Calculated properties

r2SCAN+rVV10 gives a C atom (in C5H7O2; bonded to 3 H and C; one of 2 alike) of reacted acetylacetone (enol) (split into C5H7O2 (on Si) and H (on Si)) on Si(111)-2×2 with adatoms plus rest atoms, clean (adsorbed at a surface density of 0.65 × 10¹⁴ per cm²) (remark: the real surface's full reconstruction is left out; other products may be lower) a shortest bond length C-H of 1.09 Å, a longest bond length C-H of 1.11 Å, a bond length C-C of 1.47 Å and a height above the adsorbate-free surface's top heavy atom of 2.5 Å.
HSE06 on r2SCAN geometries gives an O atom (bonded to 1 Ga and 3 Zn; 3.17 Å from the defect) at an O vacancy holding one H (charge +1; as H on metal; the missing O was bonded to 1 Ga and 3 Zn; nearest metals Ga at 1.7 Å, Zn at 2.0 Å, Zn at 2.3 Å, Zn at 2.4 Å and Zn at 3.4 Å) in non-crystalline Ga-Zn oxide of metal composition Ga:Zn = 1:5 (remark: such values missed their lab check; a learned potential made the glass) a quadrupole coupling C_Q of ¹⁷O of 3.11 MHz.
collision theory for hard spheres 5 Å across gives the gas-phase abstraction Pt(MeCp)(CH3)3 + F → Pt(cyclo[C(CH2)CHCHCHCH])(CH3)3 + HF (remark: not checked against measurements; no saddle was found, and the real rate may be far lower) a log10 of an upper bound on the rate constant in cm³ molecule⁻¹ s⁻¹ (100 °C, high-pressure limit) of -9.3, a log10 of an upper bound on the rate constant in cm³ molecule⁻¹ s⁻¹ (200 °C, high-pressure limit) of -9.2, a log10 of an upper bound on the rate constant in cm³ molecule⁻¹ s⁻¹ (300 °C, high-pressure limit) of -9.2 and a log10 of an upper bound on the rate constant in cm³ molecule⁻¹ s⁻¹ (400 °C, high-pressure limit) of -9.2.
ωB97M-V/SMD//B3LYP-D4 predicts that the aqueous cleavage of the Si-Si bond of SiH2-SiH2 in the ring SiH2(SiH2)5 (a cluster model of amorphous silicon) by F⁻ (3 further explicit waters, etchant at 1 mol/L, associative path) (remark: this method missed its lab check) has an electronic energy of the reactant complex relative to the separated reactants of -24.8 kJ/mol, an electronic energy of the first transition state relative to the separated reactants (Si-F forms) of -14.8 kJ/mol, an electronic energy of the first intermediate relative to the separated reactants (adduct) of -19.3 kJ/mol, an electronic energy of the second intermediate relative to the separated reactants (with the bond broken and a new group on the center) of 13.5 kJ/mol, an electronic energy of the third intermediate relative to the separated reactants (with the bond broken and a new group on the center) of 11.5 kJ/mol and an electronic energy of the fourth transition state relative to the separated reactants (H transfer) of 34.8 kJ/mol.
DFT (r2SCAN) predicts that an O atom (bonded to 1 Ga and 3 Zn at 1.88 to 2.34 Å) in amorphous Ga-Zn oxide (Ga:Zn = 1:1) (defect-free, quenched sample 4) (remark: such values missed their lab check; a learned potential made the glass) has a quadrupole coupling C_Q of ¹⁷O of 2.54 MHz and a field-gradient asymmetry η of 0.73.
DFT (PBEsol) gives a 5-atom Mn cluster on monolayer MoS2 (lowest form found, unreacted with the surface) (remark: the same calculation in r2SCAN+rVV10 missed its lab check; rests on an intact structure that is metastable against reacting with the surface) an energy to detach one atom as an isolated adatom of 1.42 eV.
PBEsol on r2SCAN geometries predicts that Sc on Hf's site at the coherent twin boundary through the cations on (111) in HfN (space group Fm-3m) (remark: not checked against measurements) has a segregation energy (on the site nearest the fault plane, negative if bound) of 0.359 eV and a segregation energy (on the lowest site near the fault, negative if bound) of -0.003 eV.
r2SCAN on r2SCAN+rVV10 geometries gives a free film of layered hexagonal (P63/mmc) ZnO (clean film, from bulk energy and surface energy only) (remark: the same calculation in r2SCAN+rVV10 missed its lab check; rough under about 2 nm) a thickness below which it is more stable than the wurtzite (P63mc) phase (at that phase's density) of 1.4 nm.
DFT (r2SCAN) gives a Ga_i center in 3C-GaP (charge +3, atom: P with 5 Ga at 2.38 to 2.53 Å, 2.4 Å from the defect) a Bader charge of P (ground state) of -0.89 e and a change in the Bader charge of P (from the perfect crystal) of -0.09 e.
DFT (r2SCAN) gives an O atom (bonded to 2 In and 2 Ga at 1.86 to 2.33 Å) in In-Ga-Zn oxide (amorphous, 3:1:1 metal atomic ratio) (undefected host, quenched structure no. 5) (remark: such values missed their lab check; a learned potential made the glass) a quadrupole coupling C_Q of ¹⁷O of -3.00 MHz and a field-gradient asymmetry η of 0.77.
hybrid DFT (HSE06) gives Sn on Ga's site with added H near the interface of amorphous Al2O3 on β-Ga2O3(-201) (at a depth of 2.3 Å inside the β-Ga2O3, measured from interface 1) (remark: one site in one model; its depth differs with its charge; not checked against measurements) a passivation reaction energy (negative if exothermic) exchanging atoms with H2 molecules (Fermi level at mid-gap of β-Ga2O3) of -0.66 eV.
DD-RSH-CAM predicts that Ca on Y's site in YAG (Y3Al5O12) (space group Ia-3d) has a distance from the Ca atom to its nearest neighbour, O (charge +3) of 2.19 Å, a displacement of the Ca atom from the lattice site (charge +3) of 0.46 Å, a distance from the Ca atom to its nearest neighbour, O (charge +1) of 2.32 Å, a displacement of the Ca atom from the lattice site (charge +1) of 0.22 Å, a distance from the Ca atom to its nearest neighbour, O (charge 0) of 2.27 Å and a displacement of the Ca atom from the lattice site (charge 0) of 0.11 Å.
TASK gives V_O near the a-La2O3/a-HfO2 interface (a-HfO2 side, 0.4 Å from interface 2, local coordination 3 Hf + 1 La) (remark: one site in one model; not converged with the cell's size; a lower structure may be missing; the same calculation in HSE06 missed its lab check) a transition level above valence band of amorphous La2O3 (+2/0) of 3.19 eV.
HSE06 on r2SCAN geometries predicts that a Ga atom (bonded to 4 O at 1.81 to 1.88 Å) (the lower in coupling of 2 such) in In-Ga-Zn oxide (amorphous, 3:2:1 metal atomic ratio) (undefected host, quenched structure no. 4) (remark: such values missed their lab check; a learned potential made the glass) has a quadrupole coupling C_Q of ⁷¹Ga of -12.0 MHz.
PBEsol (partly with r2SCAN force constants) + T-matrix and Boltzmann transport gives Sr on C's site in C (space group Fd-3m) (charge +1, 3 unpaired electrons, no free-carrier scattering, 1e20 defects/cm³) (remark: the same calculation in r2SCAN missed its lab check on dopants that give free carriers; leaves out scattering by the defect's spin or reorientation; from a small supercell, whose images affect the defect strongly) a mean phonon-defect scattering rate from the force-constant change alone (4 THz) of 2.5 ns⁻¹, a mean phonon-defect scattering rate from the force-constant change alone (6 THz) of 23 ns⁻¹, a mean phonon-defect scattering rate from the force-constant change alone (8 THz) of 320 ns⁻¹, a mean phonon-defect scattering rate from the force-constant change alone (12 THz) of 210 ns⁻¹, a mean phonon-defect scattering rate from the force-constant change alone (16 THz) of 160 ns⁻¹ and a mean phonon-defect scattering rate from the force-constant change alone (24 THz) of 140 ns⁻¹.
DFT (r2SCAN) predicts that Cd_i diffusion in Nb4N3 (space group I4/mmm) has a Bader charge of Cd (at the transition state) of -0.70 e, a magnetic moment of Cd (at the transition state) of 0 μB, a relaxation volume (at the transition state) of 26.0 Å³, a shortest Cd-Nb distance (at the transition state) of 2.46 Å and a shortest Cd-N distance (at the transition state) of 3.00 Å.
DFT (r2SCAN) gives Mn diffusion by exchange with a vacancy in AlMo3 (space group Pm-3n) (on the Mo sublattice, in a pair with one Mo vacancy) (remark: not checked against measurements; an upper bound; activation energies built on it missed their lab check) a migration barrier (along [010]) of 3.36 eV, a upper bound on the migration barrier (in all three dimensions) of 3.41 eV and a top of the highest hop in which the guest moves (above the lowest guest-vacancy pair) of 2.50 eV.
r2SCAN+rVV10 gives strontium and silicon co-doped GaN, rocksalt phase, at 4.17% and 4.17% of the cation sites, respectively (σ = 0, single SQS configuration, Ga44Sr2Si2N48) a mean Bader charge of Ga of 1.73 e, a mean Bader charge of Si of 3.09 e, a mean Bader charge of Sr of 1.42 e and a mean Bader charge of N of -1.77 e.
DD-r2SCAN predicts that the Sb_Sn–Al_Sn complex in rutile SnO2 (global-minimum configuration found for each charge state) (remark: its two charges lie on unlike sites or axes; not checked against measurements) has a transition level above valence band (+1/0) of 1.06 eV, a pressure coefficient of the transition level's height above the valence band (+1/0) of -6 meV/GPa and a pressure coefficient of the transition level's depth below the conduction band (+1/0) of 60 meV/GPa.
DFT (r2SCAN) predicts that a N_O center in ferroelectric orthorhombic HfO2 (3-fold Hf-coordinated O site, mean distance 2.10 Å, total magnetic moment 0 μB for q = +3 and 1 μB for q = +2) (remark: it has rearranged away from the named sites; this method missed its lab check) has a transition level above valence band (+3/+2) of 0.65 eV and a transition level below conduction band (+3/+2) of 4.28 eV.
ωB97M-V/SMD//B3LYP-D4 with 12 explicit outer waters and a learned potential's vibrations gives the aqueous conversion of [Bi(C4H3O6)(H2O)3] (octahedral, singlet, ligand bound by 1 alcohol O and 2 carboxyl O, protonated at alcohol O) to [Bi(C4H3O6)(H2O)4] (capped octahedral, singlet, ligand bound by 1 alcohol O and 2 carboxyl O, protonated at alcohol O) (balanced by liquid water; ligand, in any protonation state: L-tartrate) (remark: not checked against measurements; unsure by about 10 kJ/mol) a standard Gibbs energy change at 25 °C of 1.0 kJ/mol.
r2SCAN ΔSCF on r2SCAN+rVV10 geometries gives a Mo atom (in Cl3HMoO2; bonded to 2 O and 3 Cl, and to O of the surface) of the adsorbed product of the step O-MoCl4* + H2O2 → O-MoCl3(OOH)* + HCl (earlier: MoCl5 binds at O-H and loses Cl as HCl) on α-cristobalite SiO2(101) with 4.9 single silanols per nm² (coverage 0.61 per nm²) (remark: not checked against measurements; the product may have lower forms; about the mean of a spin-split line; functionals disagree widely; less sure for a transition metal in a compound) a core-level Mo 3d5/2 binding-energy shift (relative to Mo bonded to 6 C in gaseous hexacarbonylmolybdenum) of 3.43 eV, an initial-state part of the Mo 3d5/2 shift (relative to Mo bonded to 6 C in gaseous hexacarbonylmolybdenum) of 3.92 eV and a final-state (screening) part of the Mo 3d5/2 shift (relative to Mo bonded to 6 C in gaseous hexacarbonylmolybdenum) of -0.49 eV.
HSE06 ΔSCF on r2SCAN geometries gives Na on Cu's site next to Zn on Cu's site in Cu2O (space group Pn-3m) (charge +1, atom: O with 1 Zn at 1.83 Å, 2 Cu at 1.83 Å and 1 Na at 2.12 Å, 1.8 Å from the defect) (remark: such values missed their lab check) a core-level O 1s binding-energy shift (relative to the perfect crystal) of 0.18 eV.
DFT (r2SCAN) predicts that an O atom (bonded to 1 In, 1 Ga and 1 Zn; 3.58 Å from the defect) (the higher in coupling of 2 such) at an O vacancy (charge +2; the missing O was bonded to 2 Ga and 1 Zn; nearest metals Zn at 2.0 Å, Ga at 2.3 Å, Ga at 2.6 Å, In at 3.0 Å and Ga at 3.7 Å) in In-Ga-Zn oxide (amorphous, 1:4:1 metal atomic ratio) (remark: such values missed their lab check; a learned potential made the glass; includes a lasting rearrangement of the glass) has a quadrupole coupling C_Q of ¹⁷O of 5.92 MHz and a field-gradient asymmetry η of 0.48.